interstitial H near the interface of SiO2 on relaxed Si0.25Ge0.75(001), 1.2 Å into the amorphous SiO2 from interface 2, bonded to 1 Ge at charge +1, bonded to 1 Si at charge -1
functional: DFT-r2SCAN
remark: one site in one model; shallow levels aren't counted; its rebonding leaves an atom further out short of a bond; its depth differs with its charge
stable charge across the gap of Si0.25Ge0.75: -1 e